Calculated properties

the aqueous cleavage of the Si-N bond of Si(NH2)2(OH)-NH2 (a cluster model of silicon nitride) by OH⁻ with N(CH3)4⁺ (3 further explicit waters, etchant at 1 mol/L, its parts already together, associative path) was studied in PBE0-D3(BJ)/SMD//B3LYP-D4 (remark: this method missed its lab check), where its reactant-complex free energy at 25 °C, referenced to the free reactants equals -4.3 kJ/mol, its Gibbs energy of activation for TS1 measured from the separated reactants (Si-O formation and H transfer, 25 °C) equals 64.6 kJ/mol, its Gibbs energy change from the separated reactants to the first intermediate (adduct) at 25 °C equals 27.7 kJ/mol, its Gibbs free energy of the second transition state (H transfer) relative to the separated reactants at 25 °C equals 31.9 kJ/mol, its second-intermediate free energy referenced to the free reactants (adduct, 25 °C) equals 6.7 kJ/mol and its relative Gibbs energy of TS3 (Si-N scission and H transfer, 25 °C, separated reactants = 0) equals 6.5 kJ/mol.
Within harmonic transition-state theory on rev-vdW-DF2, the reaction ZrCp2Cl2* + Al(N(CH3)2)2* → ZrCp2Cl* + Al(N(CH3)2)2Cl* on Al-terminated D023-ZrAl3(110) (remark: this method missed its lab check on barriers) is found to have a base-10 logarithm of the per-site forward rate constant in s⁻¹ at 200 °C and unit coverages of 5.7, a base-10 logarithm of the per-site forward rate constant in s⁻¹ at 300 °C and unit coverages of 6.7, a base-10 logarithm of the per-site forward rate constant in s⁻¹ at 400 °C and unit coverages of 7.4 and a log10 of the backward rate constant in site⁻¹ s⁻¹ at 300 °C and unit coverages of 2.2.
Interstitial Li in InAl3As4 (P-43m) (an ordered alloy, in the growth that favours it most, with chemical potentials relative to the elements of -0.92 eV for Li) was studied in r2SCAN with HSE06 band edges + a hydrogenic model with r2SCAN's band mass (remark: a lower state may be missing; not checked against measurements), where its energy of formation for net charge 0 with the electron chemical potential at the VBM equals 1.48 eV.
Within RPBE, diffusion of the Si self-interstitial along the coincidence interface of tetragonal MoSi2(110) with N-terminated WC-type TaN(0001) (matched at 4:9 surface cells, rotated by 0.1°, TaN strained by 2.8% and 2.5%) (remark: the same calculation in r2SCAN missed its lab check; an idealized interface) is found to have a migration barrier in the easiest direction minus the bulk's, plus the segregation energy of -4.69 eV.
the N_O defect near the Al₂SiO₅-on-GaN(0001) interface (0.8 Å into the amorphous Al2SiO5 from interface 1, the Ga face, (0001), of GaN against Al2SiO5, at a site bonded to 2 Al + 1 Ga) was studied in DFT-r2SCAN (remark: one site in one model; a metastable level in HSE06; not converged with the cell's size; the same calculation in HSE06 missed its lab check), where its +2/+1 trap level above the GaN valence band edge equals 1.10 eV.
A C atom (bonded to 3 H and C; one of 6 alike) of intact adsorbed Ga(iPr)3 on (101) face of alpha-cristobalite SiO₂ carrying 4.9 hydroxyls per square nanometre as single silanols (coverage 0.61 per nm²) was studied in PBEsol ΔSCF on r2SCAN+rVV10 geometries (remark: not checked against measurements), where its core-level C 1s binding-energy shift (relative to C bonded to 3 H and C in gaseous Ga(iPr)3, a mean over 6 such atoms) equals -0.89 eV.
An ordered substitutional alloy with Os occupying 1/16 of the Ru sites in Ru (P6₃/mmc, hexagonal) (neutral Ru15Os cell of symmetry P-6m2) was studied in DFT-r2SCAN (remark: good to about 1 Å³), where its (V_alloy − V_host) per Os atom equals 0.5 Å^3.
an extra W atom in amorphous Mo2C (relaxed from the largest voids, mean over sites) was studied in DFT-r2SCAN (remark: not checked against measurements; a learned potential made the glass), where its incorporation energy with respect to bulk W equals 1.40 eV.